Relaxed structures from a DFT study of In on Zn's site at the Se core of the 30° Shockley partial in ZnSe (F-43m)

They can include metastable forms and reference structures, such as a clean host or a free molecule. Learned potentials proposed many of the starting structures, and made any amorphous part.

The defect in the dipole's cell (InSe288Zn287, charge +1), relaxed in r2SCAN:
576
Lattice="21.4935 -19.6491 0.9503 20.2659 19.6491 -1.1305 0 0 16.0278" pbc="T T T"
Se 11.007 9.372 -0.539
Zn 27.238 10.252 -0.516
Se 27.236 12.682 -0.475
Se 15.688 6.107 -0.379
Zn 24.957 6.973 -0.409
Se 17.986 9.381 -0.376
Se 24.937 9.412 -0.425
Zn 13.331 10.179 -0.438
Zn 20.3 10.206 -0.372
Se 13.356 12.653 -0.434
Zn 15.686 13.458 -0.361
Zn 22.625 13.493 -0.378
Zn 22.725 3.687 -0.267
Se 22.664 6.132 -0.348
Zn 18.002 6.924 -0.344
Se 20.31 12.659 -0.35
Se 22.655 15.942 -0.309
Zn 18.072 16.757 -0.264
Se 25.25 -0.423 -0.069
Zn 13.671 0.373 -0.051
Zn 20.616 0.408 -0.085
Zn 27.493 0.465 -0.092
Se 16.172 -3.695 0.146
Zn 18.461 -2.869 0.082
Zn 25.43 -2.881 0.121
Se 27.867 -6.947 0.247
Se 30.206 -3.629 0.232
Se 13.927 -6.976 0.338
Zn 30.188 -6.133 0.324
Zn 11.543 -2.887 0.29
Zn 9.293 -6.174 0.556
Se 9.276 -3.754 0.639
Zn 32.557 -2.917 0.575
Se 37.23 -3.725 0.663
Zn 4.706 -2.863 0.77
Se 39.687 -0.431 0.812
Se 4.773 -0.41 0.891
Se 32.77 -0.421 0.858
Zn 37.41 0.412 0.86
Zn 2.51 0.432 0.969
Se 37.58 2.859 1.061
Zn 9.564 0.291 1.2
Zn 5.105 3.683 1.202
Zn 33.083 3.794 1.205
Se 33.067 6.209 1.275
Zn 30.744 0.669 1.405
Se 9.834 2.775 1.368
Zn 7.512 6.902 1.397
Se 30.754 3.034 1.454
Se 12.17 6.056 1.535
Zn 28.412 7.03 1.462
Se 28.409 9.453 1.475
Zn 26.082 13.504 1.543
Zn 12.192 3.563 1.598
Se 26.132 6.16 1.591
Zn 14.489 6.89 1.613
Se 14.495 9.363 1.573
Se 21.466 9.394 1.629
Zn 16.816 10.183 1.625
Zn 23.772 10.226 1.585
Se 16.839 12.647 1.642
Se 23.773 12.669 1.614
Se 16.954 2.848 1.723
Se 23.9 2.858 1.745
Zn 19.253 3.668 1.745
Zn 26.161 3.726 1.664
Se 19.186 6.121 1.665
Zn 21.489 6.946 1.654
Zn 19.161 13.473 1.66
Se 19.207 15.931 1.731
Zn 21.532 16.774 1.712
Se 21.79 -0.42 1.933
Se 28.711 -0.409 1.937
Zn 17.139 0.399 1.905
Zn 24.068 0.415 1.917
Se 14.864 -0.428 1.952
Se 24.243 -16.765 2.109
Zn 19.637 -15.946 2.136
Se 19.635 -3.684 2.094
Se 26.642 -3.675 2.145
Zn 14.978 -2.872 2.134
Zn 21.934 -2.871 2.082
Se 19.701 -13.495 2.208
Se 26.657 -13.502 2.221
Zn 22.023 -12.671 2.19
Se 22.043 -10.215 2.209
Zn 17.418 -9.393 2.249
Zn 24.363 -9.406 2.225
Se 17.39 -6.95 2.228
Se 24.357 -6.943 2.189
Zn 19.695 -6.133 2.178
Zn 26.677 -6.149 2.235
Zn 28.964 -2.896 2.192
Zn 15.124 -12.646 2.295
Se 29.019 -10.262 2.313
Se 15.108 -10.215 2.332
Se 31.355 -6.957 2.347
Zn 12.752 -6.143 2.337
Se 12.706 -3.718 2.284
Zn 31.339 -9.445 2.4
Zn 10.462 -9.394 2.489
Se 10.45 -6.97 2.543
Zn 33.69 -6.184 2.515
Se 33.735 -3.703 2.581
Zn 8.127 -2.839 2.649
Se 5.825 -3.714 2.748
Zn 36.088 -2.907 2.671
Zn 40.848 0.418 2.828
Se 36.235 -0.439 2.85
Zn 6.01 0.383 2.878
Zn 33.992 0.46 2.883
Se 8.213 -0.476 2.992
Se 1.369 -0.416 2.965
Zn 36.476 3.712 3.077
Se 6.265 2.848 3.194
Se 34.15 2.886 3.187
Zn 31.912 7.025 3.297
Zn 8.66 3.521 3.385
Se 8.673 6.039 3.401
Zn 29.555 3.828 3.474
Se 29.591 6.236 3.453
Zn 10.989 6.882 3.518
Se 11.005 9.369 3.466
Zn 27.24 10.26 3.491
Se 27.239 12.689 3.531
Se 13.438 2.804 3.632
Se 15.691 6.107 3.626
Zn 24.957 6.977 3.598
Se 17.989 9.383 3.63
Se 24.939 9.415 3.582
Zn 13.33 10.177 3.568
Zn 20.303 10.209 3.634
Se 13.356 12.653 3.572
Zn 15.686 13.459 3.646
Zn 22.631 13.499 3.627
Se 27.336 2.89 3.672
Zn 15.735 3.644 3.702
Zn 22.725 3.688 3.74
Se 22.666 6.133 3.66
Zn 18.003 6.925 3.661
Se 20.316 12.663 3.657
Se 22.668 15.948 3.7
Zn 18.075 16.757 3.743
Se 11.44 -0.504 3.846
Se 20.44 2.854 3.762
Se 18.322 -0.417 3.925
Se 25.251 -0.424 3.937
Zn 20.606 0.407 3.917
Zn 27.494 0.466 3.915
Zn 13.655 0.331 3.966
Se 20.765 -16.778 4.131
Zn 23.097 -15.945 4.116
Se 16.158 -3.687 4.143
Se 23.124 -3.682 4.098
Zn 18.449 -2.865 4.084
Zn 25.431 -2.882 4.127
Se 23.17 -13.488 4.189
Zn 18.566 -12.667 4.22
Zn 25.501 -12.68 4.219
Se 18.571 -10.22 4.246
Se 25.529 -10.214 4.232
Zn 20.885 -9.401 4.213
Se 20.867 -6.948 4.183
Zn 16.217 -6.129 4.23
Zn 23.178 -6.141 4.184
Se 30.206 -3.628 4.239
Se 16.248 -13.496 4.285
Zn 13.945 -9.393 4.342
Zn 27.858 -9.422 4.298
Se 13.918 -6.962 4.333
Se 27.866 -6.942 4.252
Zn 30.188 -6.131 4.331
Zn 11.56 -2.845 4.319
Se 11.629 -10.2 4.476
Zn 9.287 -6.134 4.564
Se 9.273 -3.721 4.632
Zn 32.557 -2.917 4.582
Se 37.232 -3.724 4.671
Zn 4.722 -2.851 4.771
Se 39.689 -0.43 4.822
Se 4.812 -0.4 4.894
Se 32.769 -0.42 4.864
Zn 37.412 0.412 4.868
Zn 2.542 0.429 4.973
Se 37.581 2.86 5.068
Zn 5.103 3.688 5.181
Zn 33.082 3.794 5.212
Se 33.067 6.209 5.281
Zn 30.743 0.67 5.412
Se 9.898 2.769 5.43
Zn 7.508 6.918 5.368
Se 30.754 3.034 5.461
Se 12.186 6.09 5.539
Zn 28.413 7.033 5.469
Se 28.409 9.457 5.482
Zn 26.093 13.519 5.546
Zn 12.208 3.613 5.584
Se 26.133 6.162 5.598
Zn 14.505 6.906 5.616
Se 14.502 9.376 5.579
Se 21.47 9.399 5.635
Zn 16.823 10.19 5.631
Zn 23.777 10.235 5.591
Se 16.844 12.653 5.649
Se 23.782 12.679 5.621
Se 16.954 2.852 5.726
Zn 26.162 3.727 5.671
Se 19.188 6.125 5.672
Zn 21.491 6.95 5.661
Zn 19.166 13.478 5.666
Se 19.214 15.935 5.738
Zn 21.54 16.779 5.716
Zn 10.252 0.283 5.753
Se 23.901 2.859 5.752
Zn 19.253 3.672 5.751
Se 21.789 -0.419 5.933
Se 28.71 -0.408 5.944
Zn 17.154 0.404 5.918
Zn 24.067 0.416 5.921
Se 14.885 -0.429 5.973
Se 24.244 -16.765 6.113
Zn 19.639 -15.946 6.143
Se 19.634 -3.683 6.093
Zn 14.99 -2.87 6.148
Zn 21.933 -2.87 6.086
Se 19.702 -13.496 6.216
Se 26.655 -13.496 6.221
Zn 22.025 -12.671 6.196
Se 22.044 -10.215 6.217
Zn 24.364 -9.406 6.231
Se 17.39 -6.951 6.228
Se 24.358 -6.943 6.196
Zn 19.695 -6.133 6.181
Zn 26.677 -6.149 6.242
Se 26.642 -3.675 6.153
Zn 28.963 -2.896 6.199
Zn 15.125 -12.647 6.299
Se 29.018 -10.251 6.31
Se 15.108 -10.216 6.331
Zn 17.419 -9.393 6.253
Zn 12.756 -6.152 6.347
Se 12.719 -3.729 6.295
Zn 31.341 -9.445 6.405
Se 31.356 -6.956 6.354
Zn 10.461 -9.389 6.494
Se 10.448 -6.964 6.545
Zn 33.691 -6.184 6.521
Se 33.735 -3.702 6.588
Zn 8.163 -2.853 6.667
Zn 36.088 -2.907 6.677
Se 5.847 -3.693 6.755
Zn 40.86 0.418 6.834
Se 8.215 -0.428 6.946
Se 36.233 -0.439 6.856
Zn 5.979 0.454 6.888
Zn 33.991 0.46 6.89
Se 1.384 -0.412 6.969
Zn 36.476 3.714 7.083
Se 6.271 2.893 7.19
Se 34.151 2.886 7.194
Zn 8.662 3.634 7.347
Zn 31.911 7.024 7.303
Se 8.665 6.109 7.392
Zn 29.555 3.828 7.48
Se 29.591 6.236 7.459
Zn 11.001 6.893 7.525
Se 11.01 9.378 7.475
Zn 27.241 10.265 7.497
Se 27.241 12.696 7.538
Se 13.45 2.832 7.634
Se 15.694 6.115 7.634
Zn 24.959 6.98 7.605
Se 17.992 9.387 7.638
Se 24.941 9.419 7.588
Zn 13.334 10.182 7.575
Zn 20.306 10.212 7.641
Se 13.358 12.657 7.58
Zn 22.635 13.503 7.633
Se 27.335 2.891 7.679
Zn 15.756 3.656 7.712
Zn 22.727 3.69 7.747
Se 22.667 6.136 7.666
Zn 18.007 6.93 7.669
Se 20.319 12.666 7.664
Zn 15.688 13.461 7.653
Se 22.676 15.953 7.707
Zn 18.075 16.758 7.748
Se 20.442 2.856 7.768
Se 11.463 -0.464 7.917
Se 18.341 -0.42 7.93
Se 25.249 -0.423 7.943
Zn 20.62 0.41 7.924
Zn 27.492 0.466 7.921
Zn 13.707 0.395 7.962
Se 20.768 -16.778 8.137
Zn 23.1 -15.945 8.12
Se 16.174 -3.697 8.147
Se 23.122 -3.681 8.104
Zn 18.461 -2.867 8.09
Zn 25.43 -2.881 8.134
Se 23.173 -13.488 8.196
Zn 18.565 -12.666 8.227
Zn 25.504 -12.68 8.223
Se 25.53 -10.215 8.24
Zn 20.884 -9.4 8.219
Se 20.865 -6.946 8.189
Zn 16.225 -6.138 8.235
Zn 23.176 -6.14 8.191
Se 30.206 -3.628 8.246
Se 16.247 -13.494 8.291
Se 18.569 -10.218 8.252
Zn 13.949 -9.409 8.345
Zn 27.859 -9.424 8.304
Se 13.93 -6.981 8.332
Se 27.866 -6.943 8.259
Zn 30.188 -6.131 8.337
Zn 11.555 -2.868 8.292
Se 11.629 -10.201 8.48
Zn 9.293 -6.142 8.567
Zn 32.556 -2.917 8.589
Se 9.279 -3.716 8.653
Se 37.232 -3.723 8.677
Zn 4.731 -2.847 8.774
Se 39.689 -0.429 8.823
Se 4.834 -0.393 8.903
Se 32.768 -0.42 8.871
Zn 37.411 0.413 8.872
Zn 2.553 0.43 8.98
Zn 9.431 0.31 9.058
Se 37.581 2.861 9.075
Zn 5.1 3.692 9.189
Zn 33.082 3.794 9.218
Se 33.067 6.209 9.287
Zn 30.742 0.67 9.418
Se 9.817 2.78 9.368
Zn 7.504 6.925 9.386
Se 30.754 3.034 9.468
Se 12.169 6.049 9.546
Zn 28.413 7.032 9.475
Se 28.409 9.455 9.487
Zn 12.181 3.553 9.588
Se 26.133 6.161 9.604
Zn 14.488 6.888 9.623
Se 14.495 9.362 9.586
Se 21.471 9.399 9.643
Zn 16.816 10.183 9.637
Zn 23.777 10.234 9.599
Se 23.782 12.679 9.628
Zn 26.092 13.517 9.554
Se 16.96 2.849 9.735
Zn 26.162 3.727 9.677
Se 19.189 6.125 9.679
Zn 21.493 6.95 9.668
Se 16.84 12.647 9.656
Zn 19.163 13.475 9.671
Se 19.21 15.932 9.743
Zn 21.534 16.776 9.719
Se 23.901 2.859 9.759
Zn 19.258 3.673 9.759
Se 21.79 -0.419 9.945
Zn 17.174 0.401 9.917
Zn 24.069 0.416 9.93
Se 14.906 -0.435 9.959
Se 28.709 -0.409 9.951
Se 24.246 -16.764 10.12
Zn 19.639 -15.945 10.148
Se 19.635 -3.683 10.105
Zn 14.999 -2.882 10.143
Zn 21.935 -2.87 10.095
Se 19.702 -13.495 10.222
Se 26.655 -13.494 10.232
Zn 22.024 -12.67 10.201
Se 22.043 -10.214 10.223
Zn 24.363 -9.405 10.237
Se 17.39 -6.951 10.239
Se 24.357 -6.943 10.203
Zn 19.695 -6.133 10.19
Zn 26.676 -6.149 10.248
Se 26.641 -3.674 10.159
Zn 28.963 -2.896 10.205
Zn 15.125 -12.647 10.308
Se 15.108 -10.216 10.342
Se 29.017 -10.245 10.323
Zn 17.419 -9.394 10.261
Zn 12.766 -6.178 10.34
Se 12.732 -3.756 10.27
Zn 31.34 -9.44 10.411
Se 31.355 -6.953 10.361
Zn 10.461 -9.393 10.499
Se 10.45 -6.967 10.549
Zn 33.691 -6.182 10.528
Se 33.735 -3.701 10.595
Zn 36.088 -2.905 10.683
Zn 8.158 -2.845 10.684
Se 5.847 -3.693 10.764
Zn 40.852 0.419 10.835
Se 36.233 -0.438 10.862
Zn 6.001 0.406 10.925
Zn 33.991 0.461 10.896
Se 1.375 -0.413 10.964
Se 8.247 -0.436 11.026
Zn 36.476 3.714 11.09
Se 6.244 2.866 11.205
Se 34.15 2.887 11.201
Zn 8.608 3.601 11.313
Zn 31.912 7.022 11.309
Se 8.663 6.083 11.403
Zn 29.555 3.827 11.487
Se 29.591 6.235 11.465
Zn 10.997 6.888 11.522
Se 11.006 9.372 11.479
Zn 27.241 10.258 11.504
Se 27.24 12.69 11.544
Se 13.437 2.795 11.641
Se 15.687 6.103 11.639
Zn 24.958 6.977 11.612
Se 17.987 9.381 11.644
Se 24.94 9.416 11.595
Zn 13.331 10.179 11.58
Zn 20.301 10.207 11.647
Se 13.356 12.654 11.586
Zn 22.628 13.495 11.64
Se 11.586 -0.624 11.722
Se 27.335 2.89 11.686
Zn 15.744 3.642 11.713
Se 22.666 6.134 11.674
Zn 18.002 6.923 11.674
Se 20.313 12.661 11.67
Zn 15.686 13.459 11.659
Se 22.661 15.946 11.712
Se 20.442 2.854 11.776
Zn 22.727 3.688 11.754
Zn 18.072 16.757 11.754
Se 18.332 -0.418 11.946
Zn 20.615 0.408 11.934
Zn 27.493 0.466 11.929
Se 25.25 -0.424 11.952
Zn 13.757 0.352 11.982
Se 20.767 -16.777 12.144
Zn 23.098 -15.944 12.126
Se 23.123 -3.682 12.112
Zn 18.459 -2.866 12.1
Zn 25.431 -2.882 12.142
Se 23.17 -13.487 12.202
Zn 18.566 -12.666 12.234
Zn 25.499 -12.676 12.23
Se 25.528 -10.212 12.247
Zn 20.884 -9.401 12.227
Se 20.866 -6.947 12.197
Zn 16.222 -6.136 12.244
Zn 23.177 -6.141 12.199
Se 16.168 -3.693 12.158
Se 16.247 -13.495 12.299
Se 18.57 -10.219 12.26
Zn 27.857 -9.419 12.313
Se 13.924 -6.973 12.347
Se 27.865 -6.94 12.267
Zn 30.188 -6.13 12.345
Se 30.206 -3.627 12.253
Zn 11.621 -2.961 12.328
Zn 13.948 -9.404 12.356
Se 11.63 -10.203 12.485
Zn 9.292 -6.156 12.576
Zn 32.557 -2.916 12.596
Se 9.294 -3.727 12.657
Se 37.23 -3.724 12.683
Zn 4.712 -2.862 12.78
Se 39.687 -0.43 12.828
Se 4.789 -0.405 12.904
Se 32.769 -0.42 12.878
Zn 37.41 0.413 12.879
Zn 2.517 0.433 12.982
Se 37.581 2.86 13.082
Zn 5.09 3.698 13.203
Zn 33.082 3.794 13.226
Se 33.066 6.209 13.295
In 9.932 0.227 13.442
Zn 30.743 0.669 13.426
Se 9.862 2.878 13.399
Zn 7.5 6.922 13.392
Se 30.754 3.034 13.475
Zn 28.412 7.029 13.482
Se 28.409 9.452 13.495
Zn 12.257 3.613 13.61
Se 12.18 6.084 13.552
Se 26.132 6.159 13.611
Zn 14.504 6.903 13.631
Se 14.498 9.371 13.593
Se 21.464 9.394 13.649
Zn 16.82 10.186 13.645
Zn 23.771 10.224 13.606
Se 23.77 12.668 13.635
Zn 26.081 13.491 13.563
Se 16.953 2.848 13.741
Zn 26.162 3.725 13.685
Se 19.184 6.121 13.686
Zn 21.488 6.945 13.675
Se 16.839 12.649 13.662
Zn 19.161 13.475 13.679
Se 19.205 15.932 13.75
Zn 21.528 16.776 13.729
Se 23.9 2.858 13.766
Zn 19.253 3.669 13.765
Zn 17.168 0.403 13.941
Zn 24.068 0.415 13.937
Se 14.896 -0.437 14.003
Se 21.79 -0.42 13.953
Se 28.71 -0.409 13.958
Se 24.238 -16.764 14.129
Se 19.635 -3.684 14.112
Zn 21.934 -2.871 14.102
Zn 19.638 -15.945 14.156
Se 19.702 -13.495 14.23
Se 26.651 -13.492 14.238
Zn 22.024 -12.671 14.21
Se 22.043 -10.215 14.231
Zn 24.364 -9.407 14.247
Se 17.389 -6.951 14.246
Se 24.357 -6.944 14.211
Zn 19.695 -6.134 14.197
Se 26.642 -3.676 14.167
Zn 15.008 -2.882 14.165
Zn 28.963 -2.896 14.213
Zn 15.124 -12.646 14.315
Se 29.017 -10.249 14.328
Zn 17.418 -9.394 14.269
Zn 26.677 -6.15 14.259
Se 12.741 -3.754 14.332
Se 15.107 -10.215 14.351
Zn 31.341 -9.445 14.419
Se 31.355 -6.957 14.368
Zn 12.766 -6.18 14.369
Zn 10.462 -9.402 14.506
Zn 33.691 -6.184 14.535
Se 10.453 -6.976 14.556
Se 33.735 -3.703 14.602
Zn 8.13 -2.945 14.695
Zn 36.088 -2.907 14.691
Se 5.814 -3.72 14.769
Zn 40.844 0.418 14.844
Se 36.234 -0.439 14.869
Zn 5.889 0.449 14.918
Zn 33.992 0.46 14.904
Se 1.365 -0.414 14.976
Se 8.099 -0.511 15.089
Zn 36.476 3.714 15.097
Se 6.254 2.877 15.208
Se 34.15 2.886 15.208
Zn 31.911 7.023 15.317
Zn 8.63 3.622 15.417
Se 8.662 6.096 15.411
Zn 29.555 3.827 15.495
Se 29.591 6.234 15.473
Zn 10.999 6.888 15.546
Se 13.441 2.819 15.657
Se 27.335 2.89 15.693
Zn 15.753 3.647 15.728
Se 20.439 2.854 15.782
Se 11.421 -0.493 15.853
Se 18.335 -0.421 15.956
Zn 23.096 -15.944 16.14
Se 23.123 -3.682 16.12
Se 20.765 -16.778 16.152
Se 23.171 -13.488 16.211
Zn 18.565 -12.666 16.241
Zn 25.502 -12.681 16.246
Zn 20.883 -9.4 16.234
Se 20.865 -6.947 16.204
Zn 23.176 -6.14 16.206
Se 16.247 -13.494 16.307
Se 18.569 -10.218 16.267
Se 25.53 -10.216 16.256
Zn 27.86 -9.429 16.326
Zn 16.224 -6.137 16.254
Zn 13.948 -9.406 16.367
Se 11.628 -10.203 16.496
